[HSE] monoclinic HfO2 (P21/c), La on Hf's site next to a vacancy of O, on the O site with 3 Hf neighbours at a mean 2.08 Å, net spin 1 μB at charge +2 and 0 μB at charge +1 (remark: the host itself traps this carrier about as well): transition level above valence band (+2/+1) = 0.18 eV, transition level below conduction band (+2/+1) = 5.54 eV